the reaction cyclo[CCCHCHCHCH]* → CCHCHCHCHC* on Mo(110) | RPBE//rev-vdW-DF2 | forward barrier E$_a$,fwd, referenced to the adsorbed reactant: 1.25 eV
CHC* dissociation to C2* + H* on CO/Ru(0001) with 7.9 CO species/nm², lateral cell area: 1.02 nm² | rev-vdW-DF2 (remark: this method missed its lab check on clean surfaces' barriers) | forward barrier E$_a$,fwd, referenced to the adsorbed reactant: 1.66 eV | transition-state energy relative to the separately adsorbed products: 0.94 eV | ΔΔE_TS (covered − clean, each vs. gas phase): 0.64 eV
scission of CH$_3$O* into CH$_3$* and O* on the (011) face of IrSi terminated by Si (axes b < a < c) | r2SCAN+rVV10//rev-vdW-DF2 (remark: the same calculation in rev-vdW-DF2 missed its lab check) | forward barrier E$_a$,fwd, referenced to the adsorbed reactant: 2.34 eV
detachment of the CH$_2$CHCHCHCHCH ring from Rh(cyclo[CH$_2$CHCHCHCHCH])* on Rh(111), with both the ring and Rh remaining adsorbed | r2SCAN+rVV10//rev-vdW-DF2 (remark: the same calculation in rev-vdW-DF2 missed its lab check; DFT didn't follow the whole path; the slab's lower magnetic state isn't used) | forward barrier E$_a$,fwd, referenced to the adsorbed reactant: 0.88 eV
CH$_3$CH$_2$C(ads) → CH$_3$CHC(ads) + H(ads) on Si-terminated tetragonal MoSi$_2$(112) | rev-vdW-DF2 (remark: this method missed its lab check) | forward barrier E$_a$,fwd, referenced to the adsorbed reactant: 1.14 eV
the reaction AlBrCl2* → AlBrCl* + Cl* on Al/Sc-terminated Al3Sc(111) | RPBE//rev-vdW-DF2 | forward barrier E$_a$,fwd, referenced to the adsorbed reactant: 0.22 eV | transition-state energy relative to the gas-phase reactant: -0.81 eV
CH$_3$C(O)CHCHCHCH* dissociation to CH$_2$C(O)CHCHCHCH* + H* at the (211) surface of iridium | optB88-vdW//rev-vdW-DF2 (remark: the same calculation in rev-vdW-DF2 missed its lab check) | forward barrier E$_a$,fwd, referenced to the adsorbed reactant: 0.55 eV
surface reaction TiBr(ads) → Ti(ads) + Br(ads) on Si-terminated C49-phase TiSi$_2$(021) (a < c < b setting) | r2SCAN+rVV10//rev-vdW-DF2 (remark: the same calculation in rev-vdW-DF2 missed its lab check; the surface itself rearranges) | forward barrier E$_a$,fwd, referenced to the adsorbed reactant: 1.15 eV
the reaction CHC* → C2* + H* on Al-terminated Al3Ti(110) | RPBE//rev-vdW-DF2 | forward barrier E$_a$,fwd, referenced to the adsorbed reactant: 1.10 eV
CH$_2$CH(a) → CH$_2$(a) + CH(a), θ-CuAl$_2$(001), Al termination | RPBE//rev-vdW-DF2 | forward barrier E$_a$,fwd, referenced to the adsorbed reactant: 1.61 eV